Calculated properties

* PbHgSSe (space group P3m1, #156), substitutional Ga impurity at the Pb site, substituted fraction x = 1/9: DFT-HSE06 theoretical widest gap near the Fermi level 1.313 eV, theoretical gap between filled and empty levels 0.000 eV